DFT results

| formula | case | functional | remark | P 2p3/2 CLS after adding the surface's pre-adsorption work function (ref. P bonded to O and 3 Cl in POCl3 gas) [eV] |
|---|---|---|---|---|
| bare Cu(111) | P atom (bonded to O and 3 Cl) of intact adsorbed POCl3, coverage 1.14 per nm² | PBEsol ΔSCF on r²SCAN+rVV10 geometries | not checked against measurements; at best metastable, as a reacted form is lower | -2.41 |